Computed values

CoB in I41/amd by r²SCAN → theoretical bandgap energy 0.0 eV [experimental value: CoB (Pnma): band gap 0 eV (a metal, no gap)]
Pd6Ga in R-3 by HISS → theoretical bandgap energy 0.0 eV
Ba3SnS4 in P4/mmm by HSE → theoretical bandgap energy 1.5 eV
Sn2GeSeTe2 in P3m1, biaxial ε_∥ = -2%, (0001) plane by GGA-PBEsol → theoretical bandgap energy 0.0 eV
RuO4 in C2/c, under an applied pressure of 1.5 GPa by HLE17 → theoretical bandgap energy 2.5 eV
HfNbPtS6 in P3m1, -4.5% biaxial strain in the (0001) plane, other dimensions held by r²SCAN+rVV10 → theoretical bandgap energy 0.0 eV
NiSi in Pmmn, applied [010]–[100] shear of +5.4% by HSEsol → theoretical bandgap energy 0.0 eV [experimental value: unstrained NiSi (Pnma): band gap 0 eV (metallic, no gap)]
In2VF6 in C2/m, opposite spins on successive (110) layers by PBE0 → theoretical bandgap energy 1.2 eV